Calculated properties

MACE-MPA-0 (machine-learned potential) predicts that Cd3Ga2SnO8 (Cm) (-2% biaxial strain in the (100) plane) has an E(ε) − E(0) of 6.654 meV/atom and a mean biaxial stress (tension positive) of -4.127 GPa.